According to DD-PBE0 on HSE06 geometries, Ta_i in monoclinic hafnium oxide (P21/c) (charge +2, spin 1/2, about C1 symmetry, nucleus: O with 1 Ta at 2.12 Å and 4 Hf at 2.13 to 2.44 Å, 2.12 Å from the atom with the most spin) has an a_iso(¹⁷O) of -6.38 MHz, an A_dip(¹⁷O) (A∥ = A_iso + 2A_dip) of -2.72 MHz and a local spin population from Voronoi analysis of 0.025 electrons.